DFT results

## ZrAl3-type Pd3In in I4/mmm, +2% uniaxial strain along [001]
DFT (r2SCAN) results
lattice parameter a: 4.052 Å
lattice constant c: 15.61 Å
calculated density: 11.25 g/cm^3
⟨d<sub>NN</sub>⟩: 2.805 Å
minimum distance from In to its nearest neighbors: 2.811 Å
longest In bond length in the first coordination shell: 2.865 Å

## CaLaZn<sub>2</sub> in Fm-3m, no. 225
OFR2 results
ΔH<sub>f</sub>: -0.30 eV atom⁻¹

## AgCuSn in Pmc2<sub>1</sub>, no. 26
HISS results
average DOS within approximately ±0.4 eV of the Fermi level: 0.240 states/eV per atom

## 3R-NbS<sub>2</sub>
r2SCAN+D3(BJ) results
mean atomic volume: 19.4 Å³ per atom